Simulation summary

We ran HSE06 on AsGa6NP4 (R3) and found that its average electron effective mass is 0.13 mₑ.
We ran rMS-RPBEl on BaSrBiAt (R3m) and found that its average electron effective mass is 0.17 mₑ.
When an ultrathin sheet of lutetium oxybromide (LuOBr) (R-3m) (1L) is calculated with MS0, the average electron effective mass is 0.89 mₑ.
When Bi2S2Se (R-3m) is calculated with TASK, the average electron effective mass is 0.26 mₑ.
When B2C2Sr (I4/mcm) is calculated with AM05 (remark: doubtful: the gap is so narrow that the bands may be inverted), the average electron effective mass is 0.78 mₑ.
We ran LDA on Al5GaIn2S4Se2Te2 (Cm) (remark: doubtful: the gap is so narrow that the bands may be inverted) and found that its average electron effective mass is 0.45 mₑ.
We ran PBEsol on YCuOS (P4/nmm) and found that its average electron effective mass is 0.32 mₑ.
We ran PBEsol+U on AgZnPO4 (I-4) and found that its average electron effective mass is 0.43 mₑ.
When O7SSc4Sr2 (C2/m) is calculated with r2SCAN, the average electron effective mass is 0.83 mₑ.
When an ultrathin sheet of HfS3Se3Zr2 (R3) (layer count 3) is calculated with HSE06+D3, the average electron effective mass is 0.44 mₑ.
When In5LiS4Se4 (P-42m) is calculated with r2SCAN, the average electron effective mass is 0.19 mₑ.
We ran TPSS on an ultrathin sheet of tantalum tungsten molybdenum oxide Ta2WMoO11 (R3m) (1L) and found that its average electron effective mass is 0.61 mₑ.
When the barium strontium tantalum oxide Ba2Sr3Ta4O15 (P3m1) is calculated with PBEsol, the average electron effective mass is 0.77 mₑ.
When the barium strontium tungsten oxide BaSrW2O8 (I-4) is calculated with mBEEF (remark: doubtful), the average electron effective mass is 2.96 mₑ.
When Al2H2O10SeTe (C2) is calculated with SCAN+rVV10, the average electron effective mass is 0.58 mₑ.
When Zn12Sb5As3O24 (P1) is calculated with TM, the average electron effective mass is 1.84 mₑ.